Computed values

HISS predicts that Ti2WAl [P4/mmm] has a density of states within about 0.4 eV of the Fermi level of 0.394 states/eV per atom.
r2SCAN gives a neutral W antisite on the Ta site in TaNb₃W₂C₃ [No. 156] (pure-element reservoirs, 36-atom supercell) a formation energy of 1.07 eV.
PET-OMAD-S (machine-learned potential) gives a neutral S antisite on the Se site (next to 3 Pb and 3 Sn) in ordered PbSnS₀.₅Se₁.₅ [No. 166] (pure-element reservoirs, 32-atom supercell) a formation energy of -0.01 eV.
r2SCAN gives the (110) surface of TiCoNiCu [P4mm] (6.3 Å film) (remark: doubtful) a work function of 4.69 eV.
HSE12 gives the (100) surface of LaNiAs2 [P4/nmm] (7.9 Å film) a density of states within about 0.2 eV of the Fermi level of 0.336 states/eV per atom.
HSEsol predicts that NbWO₄ [No. 109] has a density of states within about 0.4 eV of the Fermi level of 0.259 states/eV per atom.
HISS gives Ca₂Cu₂Sn (010) [No. 15] (5.6 Å thin film) a computed band gap of 0.00 eV.
PBEsol predicts that a neutral N vacancy in K₄RuN₆O₁₂ [No. 148] (pure-element reservoirs, 46-atom supercell) has a formation energy of 1.62 eV.
HSE06 gives CdGe₂O₅ (010) [No. 2] (9.9 Å thin film) a computed smallest direct gap of 3.361 eV.
r2SCAN+D3(BJ) gives Cu₂GeS₂Se [No. 44] a density of states within about 0.2 eV of the Fermi level of 0.039 states/eV per atom.
mBEEF predicts that Hg on the Ga site (site 2 of 6) in a sheet of Ga₆Te₅Se (sublattice concentration 1/18) (remark: doubtful) has an ionization potential of 5.40 eV.
HSE06 predicts that RaIrPtSe6 [P312] (remark: doubtful: it includes the strain energy of another functional's geometry) has a formation energy of -0.50 eV per atom.